DFT results

## α-Al2O3, H at the O position (H(O)), charge -1, H relaxed off the site, like an interstitial beside a vacancy, no free-carrier scattering, 1e20 defects/cm³, averaged over directions
r²SCAN + T-matrix and Boltzmann transport results
remark: this method missed its lab check on dopants that give free carriers; the defect's scattering is probably a little low
phonon heat conductivity at a temperature of 200 K: 49.0 W/m·K
phonon heat conductivity at a temperature of 400 K: 22.2 W/m·K
phonon heat conductivity at a temperature of 600 K: 15.1 W/m·K

## zinc-blende BN, F at the N position (F(N)), neutral, 1e20 defects/cm³
HSE06 (partly with r²SCAN force constants) + T-matrix and Boltzmann transport results
remark: the same calculation in r2SCAN missed its lab check; from a small supercell, whose images affect the defect strongly; rough, as a distortion around the defect is nearly unstable
phonon heat conductivity at a temperature of 200 K: 461 W/m·K
phonon heat conductivity at a temperature of 400 K: 310 W/m·K
phonon heat conductivity at a temperature of 600 K: 270 W/m·K

## AlN, As at the N position (As(N)), charge +2, 2 unpaired electrons, no free-carrier scattering, 1e20 defects/cm³, averaged over directions
r²SCAN + T-matrix and Boltzmann transport results
remark: this method missed its lab check on dopants that give free carriers; the defect's scattering is probably a little low; leaves out scattering by the defect's spin or reorientation; rough, as its electronic state depends on the k-points
phonon heat conductivity at a temperature of 200 K: 107 W/m·K
phonon heat conductivity at a temperature of 400 K: 72.5 W/m·K
phonon heat conductivity at a temperature of 600 K: 56.7 W/m·K

## GaAs, H at the As position (H(As)), charge -2, H relaxed off the site, like an interstitial beside a vacancy, no free-carrier scattering, 1e20 defects/cm³
r²SCAN + T-matrix and Boltzmann transport results
remark: this method missed its lab check on dopants that give free carriers; the defect's scattering is probably a little low; may not be converged in the phonon mesh; rough, as an atom is too loosely held to be harmonic
phonon heat conductivity at a temperature of 200 K: 12.5 W/m·K
phonon heat conductivity at a temperature of 400 K: 9.13 W/m·K
phonon heat conductivity at a temperature of 600 K: 7.28 W/m·K

## GaP, P vacancy, charge +1, no free-carrier scattering, 1e20 defects/cm³
PBEsol (partly with r²SCAN force constants) + T-matrix and Boltzmann transport results
remark: the same calculation in r2SCAN missed its lab check on dopants that give free carriers; the defect's scattering is probably a little low; a lower structure may have been missed; this charge state may not be the stable one; rough, as an atom is too loosely held to be harmonic
phonon heat conductivity at a temperature of 200 K: 25.0 W/m·K
phonon heat conductivity at a temperature of 400 K: 16.9 W/m·K
phonon heat conductivity at a temperature of 600 K: 13.0 W/m·K

## zinc-blende BP, La at the B position (La(B)), neutral, La relaxed off the site, 1e20 defects/cm³
PBEsol (partly with r²SCAN force constants) + T-matrix and Boltzmann transport results
remark: the same calculation in r2SCAN missed its lab check; from a small supercell, whose images affect the defect strongly; the force constants are rough
phonon heat conductivity at a temperature of 200 K: 108 W/m·K
phonon heat conductivity at a temperature of 400 K: 75.5 W/m·K
phonon heat conductivity at a temperature of 600 K: 61.6 W/m·K

## 4H-SiC, Sn at the Si position (Sn(Si)), 4H polytype, hexagonal (h) Si site, neutral, 1e20 defects/cm³, averaged over directions
HSE06 (partly with r²SCAN force constants) + T-matrix and Boltzmann transport results
remark: the same calculation in r2SCAN missed its lab check; from a small supercell, whose images affect the defect strongly
phonon heat conductivity at a temperature of 200 K: 262 W/m·K
phonon heat conductivity at a temperature of 400 K: 134 W/m·K
phonon heat conductivity at a temperature of 600 K: 93.4 W/m·K

## corundum-type Ga2O3, F at the O position (F(O)), charge +1, no free-carrier scattering, 1e20 defects/cm³, averaged over directions
HSE06 (partly with r²SCAN force constants) + T-matrix and Boltzmann transport results
remark: the same calculation in r2SCAN missed its lab check on dopants that give free carriers; the defect's scattering is probably a little low
phonon heat conductivity at a temperature of 200 K: 23.7 W/m·K
phonon heat conductivity at a temperature of 400 K: 10.3 W/m·K
phonon heat conductivity at a temperature of 600 K: 6.80 W/m·K

## GaN, Si at the N position (Si(N)), charge -1, no free-carrier scattering, 1e20 defects/cm³, averaged over directions
PBEsol (partly with r²SCAN force constants) + T-matrix and Boltzmann transport results
remark: the same calculation in r2SCAN missed its lab check on dopants that give free carriers; the defect's scattering is probably a little low; the change in the bonds probably reaches beyond the atoms calculated
phonon heat conductivity at a temperature of 200 K: 172 W/m·K
phonon heat conductivity at a temperature of 400 K: 90.5 W/m·K
phonon heat conductivity at a temperature of 600 K: 63.7 W/m·K

## monoclinic ZrO2, O vacancy, fourfold O site, charge +2, no free-carrier scattering, 1e20 defects/cm³, averaged over directions
PBEsol (partly with r²SCAN force constants) + T-matrix and Boltzmann transport results
remark: the same calculation in r2SCAN missed its lab check on dopants that give free carriers; the defect's scattering is probably a little low; the host's anharmonic force constants fit less well than usual; a lower structure may have been missed; this charge state may not be the stable one
phonon heat conductivity at a temperature of 200 K: 13.1 W/m·K
phonon heat conductivity at a temperature of 400 K: 6.95 W/m·K
phonon heat conductivity at a temperature of 600 K: 4.97 W/m·K

## Si, substitutional S atom (S(Si)), charge +2, no free-carrier scattering, 1e20 defects/cm³
HSE06 (partly with r²SCAN force constants) + T-matrix and Boltzmann transport results
remark: the same calculation in r2SCAN missed its lab check on dopants that give free carriers; from a small supercell, whose images affect the defect strongly
phonon heat conductivity at a temperature of 200 K: 220 W/m·K
phonon heat conductivity at a temperature of 400 K: 97.6 W/m·K
phonon heat conductivity at a temperature of 600 K: 63.3 W/m·K

## ZnInGaO4 (R3m), Mg at the Zn position (Mg(Zn)), ordered model, neutral, 1e20 defects/cm³, averaged over directions
r²SCAN + T-matrix and Boltzmann transport results
remark: this method missed its lab check; the real, disordered material conducts heat much less well
phonon heat conductivity at a temperature of 200 K: 39.9 W/m·K
phonon heat conductivity at a temperature of 400 K: 16.5 W/m·K
phonon heat conductivity at a temperature of 600 K: 10.5 W/m·K

## cubic diamond (C), substitutional Re atom (Re(C)), charge -1, no free-carrier scattering, 1e20 defects/cm³
r²SCAN + T-matrix and Boltzmann transport results
remark: this method missed its lab check on dopants that give free carriers
phonon heat conductivity at a temperature of 200 K: 482 W/m·K
phonon heat conductivity at a temperature of 400 K: 424 W/m·K
phonon heat conductivity at a temperature of 600 K: 390 W/m·K

## beta-Si3N4, H interstitial defect (H(i)), charge +1, no free-carrier scattering, 1e20 defects/cm³, averaged over directions
HSE06 (partly with r²SCAN force constants) + T-matrix and Boltzmann transport results
remark: the same calculation in r2SCAN missed its lab check on dopants that give free carriers; the defect's scattering is probably a little low; this method makes the pure crystal's conductivity far too high
phonon heat conductivity at a temperature of 200 K: 303 W/m·K
phonon heat conductivity at a temperature of 400 K: 122 W/m·K
phonon heat conductivity at a temperature of 600 K: 75.2 W/m·K

## AlAs, F at the As position (F(As)), neutral, F relaxed off the site, like an interstitial beside a vacancy, 1e20 defects/cm³
PBEsol (partly with r²SCAN force constants) + T-matrix and Boltzmann transport results
remark: the same calculation in r2SCAN missed its lab check
phonon heat conductivity at a temperature of 200 K: 32.1 W/m·K
phonon heat conductivity at a temperature of 400 K: 19.6 W/m·K
phonon heat conductivity at a temperature of 600 K: 14.4 W/m·K

## MgO (Fm-3m), interstitial F, charge -1, no free-carrier scattering, 1e20 defects/cm³
r²SCAN + T-matrix and Boltzmann transport results
remark: this method missed its lab check on dopants that give free carriers; the defect's scattering is probably a little low; may not be converged in the phonon mesh
phonon heat conductivity at a temperature of 200 K: 48.2 W/m·K
phonon heat conductivity at a temperature of 400 K: 27.9 W/m·K
phonon heat conductivity at a temperature of 600 K: 19.1 W/m·K